Computed values

Calculations on the (111) surface of K3LuF6 (Ia-3) with r²SCAN yield a surface energy of 0.3 J/m².

Calculations on a (111) slab of tetragonal W₂Ge₃Si (P4̄m2) with r²SCAN yield a surface energy of 2.0 J/m².

With r²SCAN+rVV10, we obtain for the (001) surface of In2SnBi (P4mm) a surface energy of 0.4 J/m².

With r²SCAN, we obtain for a (101̄) slab of monoclinic Ti₆BN₃ (P2₁/m) a surface energy of 2.3 J/m².

Calculations on a (001) slab of tetragonal K₂Cu₆P₅ (I4/mmm) with r²SCAN yield a surface energy of 0.4 J/m².

With r²SCAN+rVV10, we obtain for a (102) slab of triclinic As₁₅Te₂S₁₆Br₁₅ (P1) (remark: may be polar) a surface energy of 0.2 J/m².

With r²SCAN, we obtain for a (011) slab of orthorhombic Ba₃Au(PF₆)₈ (Fmm2) (remark: perhaps lowered by a distortion) a surface energy of 0.1 J/m².

Calculations on a (100) slab of tetragonal Ag₂ZnO₂ (P4₁2₁2) with r²SCAN (remark: may be polar) yield a surface energy of 1.0 J/m².

Calculations on the (111) surface of HfTaOs2 (Fm-3m) with r²SCAN+rVV10 yield a surface energy of 2.9 J/m².

Calculations on the (0001) surface of Mo2AlC MAX phase (P63/mmc) with r²SCAN yield a surface energy of 2.5 J/m².

With r²SCAN, we obtain for the (001) surface of Zr8ZnAl5 (Cmmm) a surface energy of 2.0 J/m².

With r²SCAN, we obtain for a (211) slab of orthorhombic Zr₅Pt₂In₄ (Pnnm) a surface energy of 1.5 J/m².

Calculations on a (100) slab of orthorhombic BaSrSiO₄ (Pnma) with r²SCAN yield a surface energy of 0.9 J/m².

With r²SCAN, we obtain for the (0001) surface of SiC (R3m) (remark: may be polar) a surface energy of 4.2 J/m². In experiments on SiC (phase not stated), the mean surface energy is 2.8 J/m² (ceramic).

Calculations on the (101) surface of ScWC2 (Pnma) with r²SCAN yield a surface energy of 2.2 J/m².

With r²SCAN, we obtain for the (102) surface of ScAg3Hg2 (P4/mmm) a surface energy of 0.9 J/m².

With r²SCAN+rVV10, we obtain for a (100) slab of orthorhombic Sr₂BeAs₂ (Ibam) a surface energy of 0.7 J/m².

With r²SCAN, we obtain for a (101̄7) slab of rhombohedral KLa₄P₃Te₂ (R3̄m) a surface energy of 0.6 J/m².

Calculations on the (11-1) surface of BeSnAsP (Cc) with r²SCAN (remark: may be polar) yield a surface energy of 1.0 J/m².

With r²SCAN, we obtain for a (110) slab of tetragonal ZnIn₂SnP₄ (I4̄2m) a surface energy of 0.8 J/m².

With r²SCAN, we obtain for the (10-11) surface of CaLaSb2 (R-3m) a surface energy of 0.5 J/m².

Calculations on a (116) slab of ThCr2Si2-type LuIr₂Si₂ (I4/mmm) with r²SCAN yield a surface energy of 1.9 J/m².

With r²SCAN, we obtain for the (011) surface of LiB6C (Amm2) (remark: may be polar) a surface energy of 2.9 J/m².

With r²SCAN, we obtain for a (111) slab of cubic TiAl₇ (Fm3̄m) a surface energy of 0.9 J/m².